{"compound": "MgLa2GeO6", "space_group": "R-3", "system": "Y substituting for La, 1 in 8", "method": "MACE-MPA-0 (machine-learned potential)", "substitutional energy [eV]": 0.35}
{"compound": "N2S3Cl2", "space_group": "P2_1", "system": "sheet, 3L", "method": "HSE06+D3", "CBM effective mass [m_e]": 1.02}